Computed values

compound; symmetry; case; functional; remark; highest optical phonon frequency at Γ [cm^-1]
InGa3N3As; Cm; (010)-plane biaxial strain: +3%, cell clamped out of plane; r2SCAN; without LO-TO splitting; 559
dihafnium sulfide (Hf2S); P63/mmc; -; PBEsol; without LO-TO splitting; 326
zirconium ditelluride (ZrTe2); R-3m; -; rVV10; without LO-TO splitting; 209
CaLa2YRu; P4/mmm; -; MACE-MPA-0 (machine-learned potential); without LO-TO splitting; 143
InGa5AlSb7; R3m; -; PET-OMat-S (machine-learned potential); without LO-TO splitting; 307
Zr2Mo2CN; P2/m; -; PBEsol; without LO-TO splitting; 672
Cd2HgZnSe4; Cm; biaxially strained by +1.6% in the (001) plane; PET-OMat-S (machine-learned potential); without LO-TO splitting; 186
CsZnI3; Cmc21; at 6 GPa; PBEsol; without LO-TO splitting; 227
CsCl-type cobalt aluminide; -; biaxially strained by +1% in the (111) plane; EAM (force field); without LO-TO splitting; 298
MgCu5; Cmmm; with the lattice vectors of MgNi5; EAM (force field); without LO-TO splitting; 379
MgGa2Se2Te2; P1; -; PBEsol; without LO-TO splitting; 278
Sc6O; P-31m; uniaxially strained by -1.5% along [0001]; HSE06; without LO-TO splitting; 346
Sc2Zr2Ag; I4/mmm; -; PBEsol; without LO-TO splitting; 195
VGa; Cmcm; biaxially strained by +0.75% in the (001) plane; CHGNet 0.3.0 (machine-learned potential); without LO-TO splitting; 228
VMo; Cmmm; -; r2SCAN; without LO-TO splitting; 278
SnGe4Se4Te; R3m; -; LDA; without LO-TO splitting; 197